Computed values

r²SCAN+U predicts that ludwigite-type Ni<sub>2</sub>FeO<sub>5</sub>B has an electron density of states mass of 4.9 m_e, an effective density of conduction states at 300 K of 2.7e+20 per cm³, a distance to the next conduction band of its spin of 0.00 eV, a distance to the conduction bottom of the other spin of 1.49 eV, a hole mass of 1.8 m_e and a hole density of states mass of 2.3 m_e.

r²SCAN + spin-orbit coupling predicts that orthorhombic SeOF<sub>2</sub> (#29) has a valence spin splitting of 0.00 meV, a conduction spin splitting of 7 meV and a conduction spin splitting coefficient α of 0.14 eV Å.

DFT-r2SCAN gives hexagonal Ga<sub>2</sub>WZr<sub>6</sub> (#189) an interband ε2 (3 eV) of 14 and an interband ε2 (5 eV) of 9.4.

DFT-r2SCAN gives WC-type RuB (remark: metallic, and in good metals electrons carry most of the heat) an electronic thermal conductivity by Wiedemann Franz at 300 K of 110 W/(m K), a bulk over shear modulus of 1.69, a longitudinal sound speed of 7.94 km/s, a transverse sound speed of 4.57 km/s, a mean sound speed of 5.08 km/s, a Debye temperature of 700 K and a minimum lattice thermal conductivity of 2.0 W/(m K).

DFT-r2SCAN predicts that cubic Nb<sub>3</sub>Sb<sub>2</sub>Te<sub>5</sub> (#217) has an electrons per atom (filled shells, Nb 4d) of 4.4, a band centre from the valence band top (filled shells, Nb 4d) of -1.94 eV, an electrons per atom (filled shells, Sb 5s) of 1.7, a band centre from the valence band top (filled shells, Sb 5s) of -8.83 eV, an electrons per atom (filled shells, Sb 5p) of 3.2 and a band centre from the valence band top (filled shells, Sb 5p) of -2.64 eV.

r²SCAN+rVV10 gives orthorhombic AuNa<sub>2</sub>KS<sub>2</sub> (#58) a mean Bader charge (K) of 0.78 e, a mean Bader charge (Na) of 0.85 e, a mean Bader charge (Au) of -0.17 e and a mean Bader charge (S) of -1.15 e.

DFT-r2SCAN gives hexagonal SiO<sub>2</sub> (#179) an electron mass (in the ab plane) of 0.63 m_e and an electron mass (along c) of 0.62 m_e. Experimentally, SiO2 (amorphous) has an electron mass of 0.5 m_e (film, tunnelling effective mass, thermally grown thin oxide, Fowler-Nordheim tunnelling).

r²SCAN+rVV10 shifted to the HSE06 gap predicts that triclinic C<sub>4</sub>H<sub>6</sub>Ag<sub>2</sub>Mo<sub>4</sub>N<sub>6</sub>O<sub>13</sub> (#2) has a refractive index at 589 nm (at 36° from a) of 2.07, a refractive index at 589 nm (at 55° from c) of 2.17 and a refractive index at 589 nm (at 15° from b) of 2.26.